[HSE06 with spin–orbit coupling] CsCu2Br3 (Cmcm), n-type carriers: thermopower at 900 K for a doping level of 1e+18 cm⁻³ = -498 μV/K, thermopower at 900 K for a doping level of 1e+19 cm⁻³ = -302 μV/K, thermopower at 900 K for a doping level of 1e+20 cm⁻³ = -129 μV/K
[r2SCAN] Mg3V2O8 (R-3m): one-dimensional rms displacement of Mg atoms at 0 K = 0.052 Å, one-dimensional rms displacement of V atoms at 0 K = 0.037 Å, one-dimensional rms displacement of O atoms at 0 K = 0.055 Å
[r2SCAN and r2SCAN+rVV10] Ba2OS (Pmn21) (remark: signs depend on the cell's orientation): 33 component of the linear electro-optic tensor r = 6.09 pm/V, 51 component of the linear electro-optic tensor r = -5.54 pm/V, 42 component of the linear electro-optic tensor r = -3.93 pm/V, 13 component of the linear electro-optic tensor r = -3.75 pm/V, 23 component of the linear electro-optic tensor r = -2.38 pm/V
[r2SCAN] ordered Ga0.875Al0.125As (F-43m): powder SHG coefficient = 80.0 pm/V, maximum second-order NLO coefficient d for co-polarized fundamental and SH waves = 109 pm/V, real part of the refractive index = 3.335, Miller's ratio = 0.077 pm/V